Compound & Space group & System & Theory & net magnetization [Bohr magnetons per atom] \\
\hline
FePdO$_{2}$ & R-3m & on the lattice of PdCoO2 & DFT (r2SCAN) & 0.64 \\